NaAsSe2 (Cc) by r²SCAN => magnetic moment 0.0 μB/atom
CsNiP (Cmcm) by r²SCAN+rVV10 => magnetic moment 0.0 μB/atom
NaIn(CO3)2 (C2/c) by HSE => magnetic moment 0.0 μB/atom
molybdenum trioxide (Pc) by r²SCAN+rVV10 => magnetic moment 0.0 μB/atom
Li2MgSiS4 (Pna21) by r²SCAN => magnetic moment 0.0 μB/atom
rocksalt vanadium nitride by r²SCAN => magnetic moment 0.0 μB/atom
NbP2H (P63/mmc) by r²SCAN+rVV10 => magnetic moment 0.0 μB/atom
KYI3 (P6322) by r²SCAN+rVV10 => magnetic moment 0.0 μB/atom